DFT results

LAK on r2SCAN geometries predicts that an O atom (bonded to 2 In and 2 Ga; 2.43 Å from the defect) at an O vacancy holding one H (charge +1; as H on metal; the missing O was bonded to 3 In and 1 Ga; nearest metals Ga at 1.9 Å, In at 2.1 Å, In at 2.3 Å, In at 2.7 Å and In at 3.6 Å) in amorphous indium gallium oxide with an atomic In:Ga ratio of 1:2 (remark: such values missed their lab check; a learned potential made the glass) has a ¹⁷O NMR quadrupolar coupling parameter C_Q of 2.85 MHz.